HfPTa2 (space group Cmcm) by r²SCAN -> second-order elastic constant C44 124 GPa, second-order elastic constant C55 136 GPa, second-order elastic constant C66 101 GPa
La2O3-type N3U2 by r²SCAN -> second-order elastic constant C11 371 GPa, second-order elastic constant C12 171 GPa, second-order elastic constant C13 133 GPa, second-order elastic constant C33 246 GPa, second-order elastic constant C44 122 GPa, second-order elastic constant C14 41.6 GPa
Mn2O14P4Si (space group C2/c) by r2SCAN+U -> second-order elastic constant C46 2.6 GPa
spinel N4Sn3 by r²SCAN -> second-order elastic constant C11 282 GPa, second-order elastic constant C12 140 GPa, second-order elastic constant C44 141 GPa